Calculated properties

Compound	Symmetry	System	Method	Remark	Result
Al2SbAs	P-4m2	H on As's site, an ordered alloy	HSE06	spin-orbit coupling matters here, and is left out; a charge may not be stable	ε(0/-2) − Ev 1.29 eV; Ec − ε(0/-2) 0.05 eV
carbon	#227	H interstitial defect neighboring substitutional B, total magnetic moment 1 μB for q = -1 and 0 μB for q = -2	DD-r2SCAN	the pair isn't bound at some charges	ε(-1/-2) − Ev 5.21 eV; Ec − ε(-1/-2) 0.38 eV
Fe_Mo-V_Se defect pair in a free-standing 2H-MoSe2 monolayer	-	-	rev-vdW-DF2	its spin or shape changed in this method; such values missed their lab check	ε(+1/0) − Ev 0.27 eV; donor ionization energy (+1/0) 1.23 eV; vacuum-referenced (+1/0) charge transition level -5.27 eV; acceptor ionization energy (0/-1) 1.03 eV; Ec − ε(0/-1) 0.46 eV; vacuum-referenced (0/-1) charge transition level -4.50 eV
Zn2SnO4	P4122	Ni on Sn's site	HSE06	less sure for a partly filled d or f shell; the carriers may be the host's own; a charge may not be stable; the host's gap may be too narrow; this method missed its lab check	ε(+2/0) − Ev 0.54 eV; Ec − ε(+2/0) 2.77 eV
Ga7AlAs8	#216	S on the As site, ordered alloy, 16e site, first shell of 1 Al and 3 Ga atoms, mean neighbour distance 2.45 Å	r2SCAN with HSE06 band edges + a hydrogenic model with r2SCAN's band mass	spin-orbit coupling matters here, and is left out; this method missed its lab check	ε(+1/0) − Ev 1.48 eV; donor ionization energy (+1/0) 0.01 eV
sinoite (disilicon dinitride oxide)	-	vanadium on the Si site, total magnetic moment 0 μB for q = +1 and 1 μB for q = 0	DD-r2SCAN	-	ε(+1/0) − Ev 2.07 eV; donor ionization energy (+1/0) 5.97 eV
zinc-blende gallium arsenide	-	As vacancy neighboring O on the As site, total magnetic moment 0 μB for q = 0 and 1 μB for q = -1	DD-r2SCAN	one charge is never the lowest (negative U); the same atoms are lower as another defect	acceptor ionization energy (0/-1) 1.15 eV; Ec − ε(0/-1) 0.20 eV
diamond cubic silicon	-	substitutional S neighboring substitutional Pt, total magnetic moment 1 μB for q = +1 and 2 μB for q = 0	HISS	the spin is unsure; this method missed its lab check	ε(+1/0) − Ev 0.85 eV; donor ionization energy (+1/0) 0.57 eV
monoclinic HfO2	P21/c	interstitial H next to interstitial O, net spin 1 μB at charge +2 and 0 μB at charge +1, in a metastable form at charge +2	HSE06	the pair isn't bound at some charges; one charge is only metastable; the host itself traps this carrier about as well	ε(+2/+1) − Ev 0.01 eV; Ec − ε(+2/+1) 5.71 eV
monoclinic zirconia	-	native Zr interstitial, total magnetic moment 0 μB for q = +2 and 1 μB for q = +1	r2SCAN	this method missed its lab check	ε(+2/+1) − Ev 3.22 eV; Ec − ε(+2/+1) 0.93 eV
α-gallium nitride	-	O on the N site neighboring Fe on the Ga site, lowest formation energy configuration for each q	r2SCAN	not checked against measurements	ε(+1/0) − Ev 1.69 eV; pressure coefficient of ε(+1/0) − EV 5 meV/GPa; pressure coefficient of the (+1/0) transition level relative to the conduction band, as depth below the CBM 30 meV/GPa
Si on Se's site in free-standing monolayer 1T-ZrSe2	-	-	r2SCAN+rVV10	depends on the cell's size; a carrier spreads over the cell; such values missed their lab check	ε(0/-2) − Ev 0.82 eV; Ec − ε(0/-2) 0.03 eV; vacuum-referenced (0/-2) charge transition level -5.17 eV
4H-SiC	P63mc	N on C's site next to interstitial N, in its lowest form at each charge	r2SCAN	its two charges lie on unlike sites or axes; not checked against measurements	ε(+1/0) − Ev 0.46 eV; pressure coefficient of ε(+1/0) − EV 5 meV/GPa; pressure coefficient of the (+1/0) transition level relative to the conduction band, as depth below the CBM -3 meV/GPa
GaAl3P4	#215	Zn on the Al site, ordered alloy	HSE06 + a hydrogenic model with r2SCAN's band mass	not converged with the cell's size; not checked against measurements	acceptor ionization energy (0/-1) 0.12 eV; Ec − ε(0/-1) 2.19 eV
Al7BN8	#8	Ru on the Al site, ordered alloy, Wyckoff position 4b, coordinated by 4 N at an average distance of 1.90 Å	G0W0 from r2SCAN + r2SCAN relaxation energies	less sure for a partly filled d or f shell; the host's gap may be too narrow; not converged with the cell's size; not checked against measurements	ε(+2/+1) − Ev 1.76 eV; ε(+1/0) − Ev 2.71 eV
orthorhombic antimony selenide	-	Ca on the Sb site, 4c site, 6-fold coordinated by selenium, average site–Se distance 2.95 Å	r2SCAN+rVV10 with HSE06 band edges	this method missed its lab check	ε(+1/-1) − Ev 0.32 eV; Ec − ε(+1/-1) 1.10 eV
As-for-Sn substitution in a freestanding 1T-phase SnSe2 monolayer	-	-	rev-vdW-DF2	such values missed their lab check	ε(+1/0) − Ev -0.24 eV; donor ionization energy (+1/0) 0.95 eV; vacuum-referenced (+1/0) charge transition level -6.41 eV; acceptor ionization energy (0/-1) 0.40 eV; Ec − ε(0/-1) 0.31 eV; vacuum-referenced (0/-1) charge transition level -5.77 eV
N occupying the oxygen site in amorphous 2:3:1 In-Ga-Zn oxide	-	on O site, pre-defect bond distances 1.98 Å to Ga and 2.14/2.20/2.28 Å to In	HSE06	a learned potential made the glass; not checked against measurements, and a related check on crystals missed; one site in one model	ε(+1/-1) − Ev 1.95 eV
tetragonal perovskite barium titanate	-	Gd on the Ba site	HSE06	the perfect host is probably unstable at 0 K; the host's gap is unsure; this method missed its lab check; 4f levels left out	ε(+1/0) − Ev 3.34 eV; donor ionization energy (+1/0) 0.00 eV
cubic yttrium oxide	-	Si on the Y site, Y site in a shell of 6 O, mean radius 2.28 Å, charge states +1 and 0 with net moments of 0 μB and 1 μB respectively	DD-r2SCAN	one charge is never the lowest (negative U)	ε(+1/0) − Ev 5.66 eV; donor ionization energy (+1/0) 1.16 eV
CaF2	Fm-3m	Au on Ca's site	G0W0 from r2SCAN + r2SCAN relaxation energies	spin-orbit coupling matters here, and is left out; less sure for a partly filled d or f shell; a charge may not be stable; an unsure finite-size correction; the carriers may be the host's own; the host's gap may be too narrow; not converged with the cell's size; not checked against measurements	ε(+3/+2) − Ev 0.72 eV
interstitial Be in organosilicate glass (SiCOH) with a CH3/Si ratio of 2/3	-	average of the lowest-energy sites of the cells	PBEsol on r2SCAN geometries	not checked against measurements; the glass is a bond-switching model	ε(+2/0) − Ev 2.53 eV
A-lanthanum oxide	-	B on the La site	r2SCAN with HSE06 band edges	r2SCAN misplaces the host's 4f levels; the host's gap may be too narrow; the carriers probably lie mostly on the host's atoms	acceptor ionization energy (0/-1) 4.68 eV; Ec − ε(0/-1) 0.60 eV
interstitial oxygen in amorphous gallium zinc oxide (Ga:Zn = 2:1)	-	site whose charge-0 minimum is a peroxide ion, with neighbours Ga (1.96 Å), Zn (2.02 Å) for one O and Zn (1.98 Å), Ga (1.98 Å) for its partner O	HSE06	a learned potential made the glass; not checked against measurements, and a related check on crystals missed; one site in one model; includes a lasting rearrangement of the glass	ε(0/-2) − Ev 1.47 eV